Relaxed structures from a DFT study of interstitial C near the interface of Al2O3 on 4H-SiC(0001)

They can include metastable forms and reference structures, such as a clean host or a free molecule. Learned potentials proposed many of the starting structures, and made any amorphous part.

A periodic cell (Al50C76H4O81Si75), relaxed in r2SCAN:
286
Lattice="11.0974 0 0 -0.4268 11.0892 0 0.2194 0.2714 24.2736" pbc="T T T"
C 8.161 0.795 0.145
C 10.315 3.105 0.239
C 7.314 3.747 0.224
C 4.292 4.463 0.214
C 6.476 6.663 0.227
C 0.421 8.201 0.196
C 5.564 9.643 0.194
C -0.002 0.154 0.276
C 5.17 1.542 0.34
C 8.659 8.934 0.264
C 2.606 10.52 0.322
C 2.215 2.363 0.387
C 1.269 5.259 0.378
C 9.444 5.993 0.428
C 3.424 7.54 0.361
Si 6.476 0.283 0.814
Si 8.602 2.522 0.802
Si 4.749 6.202 0.804
Si 6.88 8.413 0.792
Si 0.84 9.933 0.805
Si 0.45 1.871 0.892
Si 5.614 3.288 0.867
Si 7.723 5.456 0.904
Si 1.673 7.028 0.893
Si 8.979 10.699 0.894
Si 3.489 1.111 1.016
Si 2.627 4.082 1.001
Si 9.899 7.71 0.982
Si 3.926 9.243 0.956
Si 10.688 4.758 1.062
C 6.456 0.311 2.737
C 8.593 2.532 2.735
C 4.729 6.246 2.727
C 6.893 8.452 2.717
C 0.895 9.957 2.73
C 3.466 1.089 2.849
C 0.485 1.829 2.786
C 5.599 3.286 2.768
C 2.607 4.052 2.85
C 7.724 5.484 2.791
C 1.737 6.989 2.788
C 9.869 7.722 2.838
C 3.883 9.229 2.809
C 9.003 10.678 2.779
C 10.706 4.76 2.891
Si 1.744 0.579 3.411
Si 9.862 1.317 3.399
Si 6.887 2.04 3.375
Si 3.905 2.817 3.445
Si 8.987 4.247 3.436
Si 6.015 5.011 3.399
Si 3.036 5.78 3.424
Si 8.15 7.218 3.405
Si 5.179 7.966 3.375
Si 2.166 8.72 3.402
Si 10.29 9.457 3.409
Si 7.301 10.174 3.388
Si 4.336 10.937 3.43
Si 0.902 3.533 3.465
Si 0.046 6.495 3.464
C 1.753 0.568 5.301
C 9.866 1.314 5.297
C 6.878 2.042 5.281
C 3.897 2.796 5.323
C 0.908 3.525 5.337
C 9 4.257 5.32
C 6.016 5.01 5.293
C 3.039 5.758 5.312
C 0.05 6.485 5.336
C 8.152 7.223 5.298
C 5.172 7.962 5.278
C 2.178 8.706 5.297
C 10.296 9.451 5.298
C 7.302 10.173 5.286
C 4.322 10.924 5.31
Si 6.456 0.317 5.919
Si 3.463 1.064 5.925
Si 0.477 1.796 5.933
Si 8.577 2.534 5.928
Si 5.61 3.283 5.922
Si 2.616 4.027 5.941
Si 10.714 4.754 5.942
Si 7.725 5.499 5.925
Si 4.747 6.243 5.926
Si 1.758 6.981 5.939
Si 9.861 7.723 5.923
Si 6.874 8.453 5.921
Si 3.892 9.194 5.92
Si 0.903 9.934 5.926
Si 9.009 10.675 5.914
C 6.449 0.309 7.801
C 3.465 1.057 7.805
C 0.483 1.788 7.814
C 8.574 2.53 7.814
C 5.614 3.282 7.807
C 2.619 4.015 7.822
C 10.718 4.747 7.82
C 7.736 5.499 7.805
C 4.75 6.236 7.812
C 1.76 6.963 7.82
C 9.863 7.719 7.797
C 6.872 8.448 7.806
C 3.89 9.187 7.812
C 0.91 9.919 7.807
C 9.009 10.671 7.799
Si 8.144 0.8 8.436
Si 5.179 1.552 8.421
Si 2.194 2.287 8.442
Si 10.287 3.013 8.431
Si 4.331 4.508 8.439
Si 9.442 5.996 8.437
Si 3.467 7.461 8.446
Si 0.474 8.191 8.435
Si 8.578 8.944 8.432
Si 2.612 10.425 8.443
Si 10.725 11.145 8.427
Si 7.315 3.788 8.453
Si 1.33 5.234 8.45
Si 6.46 6.721 8.453
Si 5.599 9.674 8.454
C 8.126 0.789 10.332
C 5.18 1.558 10.291
C 10.277 2.992 10.309
C 4.333 4.495 10.333
C 9.46 6.003 10.306
C 6.466 6.711 10.336
C 3.458 7.449 10.34
C 0.483 8.173 10.32
C 8.575 8.944 10.307
C 2.613 10.429 10.348
C 10.731 11.126 10.309
C 2.202 2.284 10.351
C 7.326 3.801 10.366
C 1.33 5.207 10.351
C 5.59 9.664 10.359
Si 3.492 1.068 10.946
Si 0.478 1.768 10.898
Si 8.564 2.51 10.89
Si 5.626 3.272 10.918
Si 2.629 4.006 10.933
Si 10.693 4.729 10.938
Si 4.764 6.228 10.944
Si 1.747 6.926 10.934
Si 9.862 7.723 10.935
Si 3.882 9.168 10.941
Si 0.909 9.888 10.933
Si 9.004 10.659 10.897
Si 6.413 0.304 10.967
Si 7.786 5.545 11.021
Si 6.877 8.43 10.991
H 0.507 1.72 12.373
H 4.726 6.201 12.436
O 10.585 4.643 12.522
O 9.094 10.728 12.532
O 6.198 0.366 12.603
O 3.643 1.145 12.629
O 8.461 2.451 12.554
O 5.616 3.184 12.589
O 2.784 3.996 12.614
O 7.994 5.705 12.646
O 1.8 6.873 12.587
O 9.762 7.881 12.585
O 6.917 8.297 12.59
O 3.772 9.251 12.593
O 0.888 9.684 12.577
Al 4.259 10.826 13.443
Al 8.126 7.408 13.521
Al 4.031 2.875 13.553
Al 9.37 4.047 13.646
Al 1.999 8.44 13.628
Al 10.192 9.414 13.647
Al 6.909 2.334 13.734
Al 9.59 1.013 13.755
Al 2.553 5.356 13.908
O 10.346 2.582 14.156
O 10.503 11.087 14.412
O 7.979 1.006 14.582
O 5.159 1.951 14.646
O 7.746 3.738 14.569
O 8.726 8.894 14.567
O 2.713 10.103 14.571
O 3.935 4.34 14.722
O 2.865 7.009 14.653
O 0.484 8.704 14.72
O 2.072 1.635 14.87
O 1.276 4.487 14.934
Al 1.116 11.019 14.858
O 9.771 5.179 15.034
Al 0.735 2.739 15.066
O 5.131 10.511 15.109
O 7.669 6.785 15.19
Al 7.971 5.099 15.695
Al 6.703 11.152 15.743
Al 0.146 5.436 15.937
Al 3.808 9.591 15.986
Al 4.759 1.294 16.235
Al 8.243 8.356 16.169
Al 4.466 4.288 16.399
Al 2.868 7.088 16.396
O 4.574 8.015 16.527
Al 0.39 8.561 16.528
O 0.988 6.829 16.57
O 0.646 10.587 16.598
O 11.032 2.278 16.652
O 6.24 4.3 16.745
O 2.328 8.782 16.811
O 7.388 9.966 16.83
O 6.418 1.315 16.892
O 3.485 11.034 17.048
O 9.769 8.48 17.101
O 4.043 2.674 17.152
O 3.292 5.469 17.218
O 8.872 4.959 17.309
Al 0.286 0.82 17.57
O 0.356 4.615 17.561
O 7.401 7.435 17.59
Al 6.898 2.882 17.678
Al 10.071 3.469 17.735
Al 5.72 7.866 17.838
Al 1.955 10.286 17.874
O 8.575 2.517 18.06
Al 1.907 5.008 18.32
Al 8.585 6.357 18.346
O 1.886 0.891 18.456
O 9.659 11.138 18.497
Al 3.278 1.984 18.603
O 0.59 8.99 18.623
Al 7.145 10.309 18.613
O 5.563 9.485 18.724
Al 9.883 9 18.971
O 2.367 3.443 19.176
C 5.251 6.5 19.225
O 10.661 2.575 19.254
O 6.191 3.337 19.336
O 2.833 9.563 19.266
Al 9.209 1.375 19.407
O 9.784 7.146 19.352
O 7.369 0.769 19.54
O 1.706 6.285 19.528
O 4.576 1.049 19.566
Al 1.809 8.096 19.561
O 8.138 9.247 19.556
Al 4.324 10.332 19.634
O 8.043 5.474 19.778
O 4.314 7.069 19.867
Al 6.399 4.986 19.994
Al 1.002 2.844 20.192
Al 6.016 1.942 20.437
Al 9.378 6.28 20.907
O 10.154 9.519 20.884
O 9.678 0.968 21.127
O 1.585 1.411 21.105
O 0.678 4.24 21.193
O 2.353 7.907 21.246
Al 1.468 5.934 21.431
Al 8.446 9.163 21.358
O 4.335 10.011 21.383
O 4.498 2.603 21.606
Al -0.203 11.175 21.567
O 10.976 6.923 21.658
Al 3.953 7.155 21.68
O 8.198 7.38 21.688
O 7.296 2.275 21.785
O 6.424 5.051 21.832
O 3.326 5.494 21.79
O 5.612 7.816 21.943
O 7.185 10.329 21.948
O 9.247 4.698 22.013
O 1.052 9.917 22.026
Al 3.064 1.553 22.126
Al 2.723 9.517 22.222
Al 8.386 0.872 22.395
Al 7.681 3.904 22.534
Al -0.094 8.567 22.504
Al 5.672 9.565 22.515
Al 6.823 6.724 22.561
Al 4.012 4.097 22.655
Al 10.845 4.223 22.744
O 9.318 9.178 23.108
O 2.97 11.151 23.102
O 11.029 0.681 23.174
O 2.64 2.896 23.192
O 1.126 5.364 23.237
O 3.517 8.179 23.205
H 5.369 1.807 23.52
H 9.714 6.301 23.613

A periodic cell (Al50C76H4O81Si75), relaxed in r2SCAN:
286
Lattice="11.0974 0 0 -0.4268 11.0892 0 0.2194 0.2714 24.2736" pbc="T T T"
C 8.182 0.786 0.146
C 10.328 3.082 0.25
C 7.333 3.734 0.247
C 4.302 4.443 0.221
C 6.489 6.654 0.238
C 0.436 8.186 0.2
C 5.581 9.636 0.19
C 0.025 0.129 0.285
C 5.184 1.528 0.342
C 3.441 7.518 0.342
C 8.678 8.922 0.263
C 2.619 10.498 0.319
C 2.224 2.339 0.397
C 1.276 5.239 0.377
C 9.455 5.98 0.435
Si 6.493 0.272 0.815
Si 8.617 2.507 0.817
Si 4.759 6.187 0.805
Si 6.893 8.404 0.792
Si 0.861 9.913 0.819
Si 0.462 1.848 0.904
Si 5.627 3.273 0.873
Si 7.735 5.445 0.915
Si 1.692 7.009 0.887
Si 3.939 9.223 0.942
Si 8.998 10.686 0.891
Si 3.503 1.089 1.017
Si 2.635 4.064 1.004
Si 9.913 7.697 0.985
Si 10.698 4.741 1.065
C 6.469 0.3 2.738
C 8.604 2.519 2.745
C 4.74 6.232 2.728
C 6.905 8.443 2.717
C 0.908 9.941 2.739
C 0.495 1.814 2.794
C 5.609 3.274 2.772
C 7.734 5.474 2.8
C 1.749 6.975 2.785
C 9.88 7.711 2.84
C 3.894 9.213 2.801
C 9.017 10.667 2.779
C 3.478 1.073 2.851
C 2.615 4.038 2.852
C 10.715 4.746 2.894
Si 1.756 0.566 3.416
Si 9.873 1.304 3.406
Si 6.896 2.029 3.379
Si 3.914 2.803 3.446
Si 8.997 4.236 3.441
Si 6.024 5 3.402
Si 3.046 5.767 3.424
Si 8.161 7.208 3.408
Si 5.189 7.954 3.372
Si 2.179 8.705 3.402
Si 10.302 9.445 3.412
Si 7.313 10.164 3.389
Si 4.348 10.922 3.427
Si 0.91 3.52 3.468
Si 0.057 6.483 3.463
C 1.762 0.558 5.304
C 9.874 1.304 5.302
C 6.885 2.032 5.285
C 3.904 2.787 5.324
C 0.915 3.515 5.34
C 9.008 4.248 5.324
C 6.024 5.001 5.295
C 3.047 5.749 5.312
C 0.058 6.476 5.336
C 8.159 7.215 5.299
C 5.18 7.954 5.277
C 2.187 8.696 5.297
C 10.304 9.442 5.3
C 7.31 10.164 5.286
C 4.33 10.913 5.309
Si 6.464 0.308 5.919
Si 3.471 1.054 5.925
Si 0.484 1.787 5.936
Si 8.584 2.525 5.93
Si 5.617 3.275 5.923
Si 2.623 4.019 5.94
Si 10.721 4.746 5.944
Si 7.732 5.491 5.926
Si 4.754 6.235 5.926
Si 1.766 6.972 5.939
Si 9.868 7.715 5.923
Si 6.881 8.445 5.921
Si 3.899 9.185 5.92
Si 0.911 9.924 5.928
Si 9.016 10.666 5.917
C 6.453 0.303 7.801
C 3.47 1.052 7.806
C 0.488 1.783 7.816
C 8.58 2.524 7.815
C 5.619 3.276 7.807
C 2.623 4.009 7.821
C 10.722 4.741 7.821
C 7.741 5.495 7.805
C 4.755 6.232 7.812
C 1.765 6.958 7.82
C 9.868 7.713 7.797
C 6.876 8.442 7.806
C 3.894 9.182 7.814
C 0.915 9.914 7.808
C 9.013 10.665 7.8
Si 8.148 0.795 8.435
Si 5.183 1.547 8.42
Si 2.198 2.282 8.441
Si 10.291 3.008 8.434
Si 7.321 3.784 8.45
Si 4.335 4.505 8.435
Si 1.334 5.23 8.447
Si 9.446 5.992 8.437
Si 3.471 7.457 8.447
Si 0.477 8.187 8.434
Si 8.582 8.938 8.433
Si 2.616 10.421 8.445
Si 10.728 11.14 8.428
Si 6.464 6.716 8.454
Si 5.603 9.668 8.454
C 8.126 0.787 10.329
C 5.182 1.558 10.289
C 2.203 2.284 10.349
C 10.279 2.99 10.313
C 4.334 4.495 10.327
C 1.331 5.207 10.346
C 9.462 6.002 10.306
C 6.468 6.707 10.338
C 3.459 7.448 10.342
C 0.483 8.172 10.319
C 8.576 8.941 10.308
C 10.731 11.124 10.309
C 7.332 3.801 10.361
C 5.591 9.66 10.358
C 2.614 10.431 10.352
Si 3.494 1.075 10.947
Si 0.48 1.766 10.899
Si 8.563 2.507 10.89
Si 5.631 3.275 10.904
Si 2.629 4.008 10.926
Si 10.696 4.73 10.936
Si 4.765 6.225 10.943
Si 1.746 6.925 10.93
Si 9.863 7.723 10.937
Si 3.882 9.168 10.942
Si 0.906 9.887 10.931
Si 9.001 10.658 10.895
Si 6.412 0.301 10.966
Si 7.79 5.543 11.021
Si 6.878 8.427 10.992
H 0.511 1.715 12.374
H 4.727 6.197 12.434
O 10.592 4.66 12.52
O 9.079 10.731 12.531
O 6.186 0.356 12.599
O 3.646 1.169 12.633
O 8.449 2.446 12.553
O 5.627 3.207 12.573
O 2.78 4.01 12.605
O 1.787 6.871 12.583
O 9.755 7.885 12.588
O 6.916 8.29 12.592
O 3.766 9.259 12.595
O 0.872 9.682 12.574
O 8.006 5.698 12.651
Al 4.238 10.841 13.421
Al 4.052 2.927 13.538
Al 8.124 7.408 13.528
Al 9.364 4.09 13.644
Al 1.968 8.451 13.628
Al 10.168 9.429 13.647
Al 9.57 1.04 13.74
Al 6.906 2.368 13.744
Al 2.533 5.384 13.893
O 10.33 2.609 14.141
O 10.474 11.105 14.408
O 7.967 1.022 14.585
O 5.182 2.036 14.649
O 7.746 3.762 14.568
O 2.838 7.041 14.643
O 8.718 8.888 14.577
O 2.673 10.127 14.553
O 3.933 4.388 14.696
O 0.456 8.725 14.727
O 2.037 1.648 14.887
O 1.262 4.512 14.926
Al 1.079 11.041 14.868
O 9.757 5.216 15.033
Al 0.712 2.766 15.061
O 5.08 10.612 15.116
O 7.642 6.798 15.206
Al 7.947 5.112 15.71
Al 6.69 11.175 15.747
Al 0.136 5.465 15.933
Al 3.753 9.658 15.964
Al 4.769 1.321 16.209
Al 8.21 8.344 16.171
Al 4.462 4.32 16.374
Al 2.86 7.127 16.381
O 4.576 8.119 16.433
Al 0.358 8.578 16.535
O 10.984 2.309 16.637
O 0.975 6.859 16.569
O 0.588 10.599 16.61
O 6.237 4.329 16.74
O 2.309 8.816 16.814
O 7.348 9.941 16.812
O 6.422 1.339 16.906
O 3.429 11.102 17.026
O 4.046 2.707 17.122
O 9.727 8.46 17.126
O 3.27 5.491 17.165
O 8.86 5.003 17.309
Al 0.216 0.851 17.565
O 0.35 4.639 17.552
O 7.287 7.413 17.643
Al 6.873 2.919 17.702
Al 10.056 3.508 17.734
Al 5.684 8.096 17.771
Al 1.921 10.329 17.869
O 8.552 2.59 18.099
Al 1.913 5.021 18.293
O 1.833 0.929 18.444
Al 8.531 6.369 18.369
O 9.533 11.194 18.452
Al 3.265 1.997 18.553
O 0.582 8.992 18.628
Al 7.233 10.389 18.616
O 5.593 9.647 18.69
O 4.699 7.143 18.909
Al 9.881 8.943 18.996
O 2.371 3.455 19.15
O 10.672 2.585 19.235
O 2.842 9.628 19.236
Al 9.197 1.446 19.437
O 6.171 3.377 19.362
O 9.777 7.124 19.356
O 4.565 1.108 19.541
O 1.743 6.286 19.518
Al 1.856 8.113 19.522
O 7.384 0.824 19.575
O 8.134 9.234 19.559
Al 4.327 10.408 19.622
O 8.055 5.46 19.805
C 4.972 6.428 19.928
Al 6.413 5.003 20.068
Al 1.024 2.819 20.168
Al 6.01 1.973 20.456
Al 9.413 6.263 20.917
O 10.156 9.539 20.868
O 9.718 1.002 21.14
O 1.612 1.385 21.087
O 2.583 7.924 21.113
O 0.691 4.201 21.19
Al 1.491 5.876 21.419
Al 8.464 9.166 21.366
O 4.391 10.088 21.369
O 4.513 2.58 21.633
O -0.047 6.936 21.625
Al 4.064 7.043 21.625
Al -0.16 11.15 21.557
O 8.256 7.376 21.705
O 7.317 2.298 21.798
O 3.269 5.436 21.839
O 6.478 5.064 21.895
O 5.683 7.869 21.937
O 9.284 4.694 22.027
O 1.107 9.834 21.954
O 7.23 10.353 21.951
Al 3.077 1.513 22.129
Al 2.798 9.465 22.169
Al 8.41 0.893 22.391
Al -0.061 8.552 22.517
Al 5.71 9.604 22.502
Al 7.715 3.91 22.565
Al 6.868 6.748 22.578
Al 3.994 4.055 22.682
Al 10.868 4.176 22.75
O 9.35 9.176 23.107
O 2.965 11.103 23.099
O 11.118 0.647 23.171
O 2.635 2.853 23.198
O 1.103 5.344 23.243
O 3.533 8.104 23.178
H 5.385 1.795 23.523
H 9.724 6.28 23.621

A periodic cell (Al50C76H4O81Si75), relaxed in r2SCAN:
286
Lattice="11.0974 0 0 -0.4268 11.0892 0 0.2194 0.2714 24.2736" pbc="T T T"
C 8.151 0.805 0.133
C 10.306 3.111 0.248
C 7.314 3.746 0.232
C 4.287 4.482 0.247
C 6.46 6.687 0.213
C 0.414 8.212 0.203
C 5.565 9.661 0.191
C 11.087 0.166 0.291
C 3.427 7.56 0.325
C 8.651 8.94 0.27
C 2.6 10.537 0.324
C 5.156 1.556 0.354
C 2.175 2.364 0.419
C 1.261 5.265 0.377
C 9.433 6 0.427
Si 6.465 0.296 0.816
Si 8.596 2.531 0.805
Si 4.739 6.223 0.81
Si 6.869 8.422 0.792
Si 0.834 9.946 0.811
Si 0.434 1.878 0.935
Si 5.606 3.302 0.883
Si 7.706 5.468 0.892
Si 1.679 7.036 0.872
Si 3.919 9.254 0.945
Si 8.969 10.708 0.893
Si 3.468 1.13 1.026
Si 2.621 4.079 0.982
Si 9.89 7.716 0.984
Si 10.681 4.766 1.064
C 6.446 0.32 2.74
C 8.581 2.535 2.741
C 4.719 6.259 2.734
C 6.882 8.46 2.719
C 0.885 9.965 2.735
C 0.461 1.833 2.817
C 5.588 3.294 2.78
C 2.594 4.062 2.848
C 7.711 5.492 2.787
C 1.734 6.998 2.777
C 9.859 7.728 2.839
C 3.873 9.24 2.804
C 8.989 10.685 2.781
C 3.452 1.099 2.86
C 10.695 4.767 2.894
Si 1.73 0.587 3.421
Si 9.845 1.322 3.414
Si 6.875 2.048 3.381
Si 3.888 2.829 3.448
Si 8.975 4.253 3.434
Si 6.003 5.021 3.401
Si 3.025 5.785 3.421
Si 8.138 7.223 3.405
Si 5.167 7.975 3.376
Si 2.158 8.726 3.398
Si 10.278 9.464 3.409
Si 7.288 10.18 3.39
Si 4.323 10.946 3.43
Si 0.893 3.542 3.47
Si 0.04 6.502 3.459
C 1.739 0.57 5.31
C 9.848 1.315 5.311
C 6.864 2.045 5.289
C 3.882 2.801 5.329
C 0.894 3.529 5.345
C 8.986 4.26 5.323
C 6.004 5.014 5.296
C 3.026 5.762 5.315
C 0.038 6.489 5.335
C 8.139 7.224 5.3
C 5.159 7.967 5.281
C 2.165 8.709 5.297
C 10.282 9.454 5.301
C 7.288 10.175 5.29
C 4.309 10.928 5.313
Si 6.443 0.319 5.922
Si 3.45 1.067 5.926
Si 0.461 1.8 5.938
Si 8.561 2.537 5.934
Si 5.595 3.287 5.924
Si 2.602 4.032 5.944
Si 10.701 4.757 5.945
Si 7.712 5.501 5.928
Si 4.734 6.245 5.926
Si 1.745 6.982 5.938
Si 9.848 7.724 5.923
Si 6.861 8.454 5.922
Si 3.879 9.197 5.918
Si 0.889 9.935 5.927
Si 8.993 10.676 5.92
C 6.435 0.307 7.806
C 3.45 1.056 7.808
C 0.467 1.789 7.822
C 8.559 2.531 7.824
C 5.598 3.281 7.811
C 2.604 4.014 7.829
C 10.702 4.746 7.827
C 7.721 5.497 7.811
C 4.737 6.232 7.815
C 1.744 6.96 7.822
C 9.848 7.716 7.801
C 6.858 8.444 7.809
C 3.875 9.184 7.812
C 0.894 9.917 7.808
C 8.993 10.669 7.806
Si 8.131 0.801 8.442
Si 5.164 1.551 8.421
Si 2.179 2.285 8.445
Si 10.27 3.013 8.44
Si 4.316 4.505 8.443
Si 9.426 5.993 8.444
Si 3.451 7.455 8.441
Si 0.459 8.188 8.435
Si 8.563 8.941 8.436
Si 2.596 10.422 8.438
Si 10.71 11.144 8.429
Si 7.297 3.786 8.459
Si 1.313 5.23 8.456
Si 6.445 6.718 8.458
Si 5.584 9.67 8.452
C 8.113 0.789 10.344
C 5.164 1.552 10.29
C 10.259 2.989 10.322
C 4.317 4.487 10.341
C 9.442 5.996 10.317
C 6.45 6.703 10.346
C 3.44 7.435 10.331
C 0.467 8.167 10.323
C 8.559 8.939 10.313
C 2.596 10.42 10.34
C 10.716 11.121 10.312
C 2.187 2.276 10.357
C 7.304 3.796 10.375
C 1.311 5.197 10.363
C 5.574 9.653 10.357
Si 3.478 1.056 10.939
Si 0.462 1.763 10.9
Si 8.543 2.513 10.904
Si 5.606 3.262 10.932
Si 2.615 3.997 10.94
Si 4.745 6.22 10.945
Si 1.731 6.917 10.933
Si 9.847 7.717 10.937
Si 3.861 9.152 10.921
Si 0.893 9.883 10.929
Si 8.989 10.655 10.9
Si 6.396 0.295 10.959
Si 10.674 4.724 10.957
Si 7.769 5.535 11.032
Si 6.862 8.421 10.997
H 0.489 1.711 12.377
H 4.699 6.198 12.438
O 10.551 4.635 12.543
O 9.086 10.72 12.537
O 6.182 0.342 12.591
O 3.631 1.112 12.62
O 8.43 2.486 12.576
O 5.588 3.158 12.604
O 2.775 3.979 12.625
O 1.788 6.861 12.587
O 9.747 7.869 12.59
O 6.91 8.279 12.598
O 3.737 9.21 12.571
O 0.872 9.683 12.576
O 7.982 5.676 12.667
Al 4.249 10.774 13.409
Al 8.122 7.391 13.524
Al 3.991 2.823 13.569
Al 1.99 8.433 13.61
Al 10.181 9.405 13.647
Al 9.316 4.041 13.659
Al 9.588 1.003 13.76
Al 6.885 2.322 13.754
Al 2.57 5.351 13.901
O 10.316 2.577 14.175
O 10.508 11.086 14.409
O 2.707 10.098 14.541
O 7.967 0.967 14.557
O 5.151 1.883 14.64
O 7.669 3.728 14.643
O 2.881 7.007 14.642
O 8.714 8.884 14.577
O 3.946 4.309 14.74
O 0.463 8.683 14.709
O 2.096 1.656 14.804
Al 1.132 11.029 14.814
O 1.276 4.495 14.917
Al 0.744 2.748 15.024
O 5.167 10.313 14.981
O 9.749 5.125 15.085
O 7.69 6.764 15.211
Al 6.702 10.968 15.596
Al 7.955 5.083 15.761
Al 0.149 5.432 15.928
Al 3.829 9.539 15.929
Al 4.756 1.317 16.238
Al 8.213 8.288 16.165
Al 4.446 4.36 16.428
Al 2.842 7.084 16.384
O 0.974 6.831 16.549
Al 0.374 8.549 16.516
O 11.133 2.288 16.642
O 4.549 7.979 16.587
O 0.685 10.594 16.562
O 6.414 1.081 16.806
O 2.319 8.78 16.754
O 7.427 9.881 16.767
O 6.123 4.73 16.974
O 3.534 11.008 16.974
O 9.74 8.367 17.135
O 4.103 2.699 17.164
O 3.222 5.475 17.193
O 8.834 4.953 17.375
Al 0.395 0.83 17.555
O 0.354 4.643 17.575
Al 10.132 3.456 17.718
O 7.28 7.421 17.656
Al 2.021 10.277 17.805
O 8.755 2.386 17.995
Al 5.586 7.857 17.993
Al 7.131 1.911 18.125
Al 1.903 5.031 18.34
O 1.992 0.878 18.42
Al 8.595 6.43 18.367
Al 7.226 10.104 18.533
O 9.863 11.039 18.519
Al 3.306 2.029 18.61
O 0.62 8.967 18.585
Al 6.516 4.758 18.739
O 5.58 9.523 18.754
Al 9.952 8.987 19.014
O 10.77 2.525 19.227
O 6.294 3.059 19.195
O 2.391 3.465 19.18
O 2.906 9.547 19.188
O 7.616 0.631 19.259
Al 9.418 1.257 19.384
O 9.822 7.084 19.405
O 5.056 5.482 19.54
O 1.768 6.316 19.538
C 4.797 6.744 19.518
Al 1.828 8.121 19.544
O 4.611 1.113 19.622
O 8.203 9.153 19.563
O 7.807 5.503 19.663
Al 4.342 10.383 19.656
Al 1.046 2.872 20.222
Al 5.746 2.221 20.655
Al 9.388 6.258 20.944
O 10.172 9.513 20.901
O 9.684 0.966 21.134
O 1.601 1.42 21.097
O 0.669 4.275 21.179
O 2.421 8.006 21.192
Al 4.036 7.231 21.402
Al 8.454 9.124 21.387
O 4.344 10.069 21.385
Al 1.511 5.947 21.485
Al -0.179 11.176 21.597
O 4.396 2.769 21.667
O 11.01 6.943 21.67
O 8.206 7.33 21.715
O 7.203 2.266 21.763
O 3.349 5.635 21.805
O 5.668 7.871 21.829
O 7.186 10.335 21.9
O 9.212 4.679 21.966
O 6.203 5.004 22.099
O 1.067 9.925 22.052
Al 2.977 1.663 22.234
Al 2.752 9.558 22.244
Al 8.355 0.871 22.381
Al 7.61 3.937 22.525
Al 6.767 6.701 22.535
Al -0.08 8.574 22.527
Al 5.668 9.572 22.514
Al 4.414 4.434 22.565
Al 10.847 4.214 22.748
O 9.311 9.181 23.109
O 2.961 11.212 23.106
O 11.044 0.702 23.185
O 1.103 5.382 23.24
O 3.612 8.249 23.174
O 2.44 2.925 23.252
H 5.344 1.824 23.537
H 9.708 6.309 23.612
